Calculations on CH2C on Ir(111) with 7.8 preadsorbed O atoms per nm² (slab cell with a surface area of 1.03 nm²) with rev-vdW-DF2 yield a shortest bond from adsorbate C to surface Ir of 2.00 Å, a C-C bond length within the adsorbate of 1.41 Å and a C-H bond length within the adsorbate of 1.09 Å.